Computed values

tetragonal CaZnAsF (P4/nmm), at 300 K by r²SCAN -> lattice thermal conductivity along the a axis 4.4 W m-1 K-1, κL,b 4.4 W m-1 K-1, phonon thermal conductivity parallel to c 2.2 W m-1 K-1